HISS + one-dimensional multiphonon theory with HSE06 coupling gives a pair made of a Ti substitutional on Hf and an interstitial H atom (Ti_Hf–H_i) in baddeleyite-type HfO2 (μ_tot(q = -1) = 0 μB, μ_tot(q = -2) = 1 μB, q = -1 in a metastable atomic configuration) (remark: one charge is never the lowest (negative U); the pair isn't bound at some charges; depends on where the coupling is taken; such values missed their lab check badly, and real capture can be far faster) an electron capture cross section by direct multiphonon emission at room temperature for the defect in charge state -1 of 2.3e-20 cm².
DD-r²SCAN + one-dimensional multiphonon theory with HSE06 coupling gives a pair made of an Al substitutional on Si and an interstitial F atom (Al_Si–F_i) in 4H-SiC (at the h site of Si, total magnetic moment 1 μ_B for q = -1 and 0 μ_B for q = -2) (remark: one charge is never the lowest (negative U); the pair isn't bound at some charges; such values missed their lab check badly, and real capture can be far faster) an electron capture cross section by direct multiphonon emission at room temperature for the defect in charge state -1 of 6.9e-20 cm².